{"formula": "NiAs-type MoN", "sg": "P63/mmc", "case": "+1.5% biaxial strain in the (0001) plane", "xc": "DFT (PBE)", "out-of-plane strain ε⊥ for the (0001) orientation [%]": -0.829}
{"formula": "BiNbBr₈", "sg": "C2/m", "case": "-1.5% biaxial strain in the (001) plane", "xc": "PBE+D3(BJ)", "largest Bi–ligand distance in the first coordination shell [Å]": 2.891, "out-of-plane strain ε⊥ for the (001) orientation [%]": 1.038}
{"formula": "rock salt LaAs", "case": "at 3 GPa", "xc": "DFT (PBE)", "remark": "doubtful", "N(E) within ~0.2 eV of EF [states/eV per atom]": 0.106}
{"formula": "BaZrO₃", "sg": "I4/mcm", "case": "-1.5% uniaxial strain along [001], other dimensions held", "xc": "r2SCAN meta-GGA", "remark": "doubtful", "hole eff. mass (directional harmonic avg.) [m₀]": 1.336}
{"formula": "CuPt-ordered Ga₂PAs", "sg": "R3m", "xc": "GFN1-xTB (tight binding)", "remark": "without LO-TO splitting", "highest phonon wavenumber at q = 0 (without LO–TO splitting) [1/cm]": 303}
{"formula": "KCaCO₃F", "sg": "P6̄m2", "case": "on the lattice of KSrCO3F", "xc": "HSE06 hybrid DFT", "calculated minimum vertical band gap [eV]": 5.636}
{"formula": "LiGaS₂", "sg": "P3̄m1", "case": "-3% biaxial strain in the (0001) plane", "experiment": "unstrained LiGaS2 (Pna21): band gap 4.15 eV", "xc": "DFT (PBEsol)", "calculated minimum vertical band gap [eV]": 1.946}
{"formula": "HfZrTi₂Cr₈", "sg": "P3m1", "xc": "DFT (PBEsol)", "calculated E_gap [eV]": 0.0}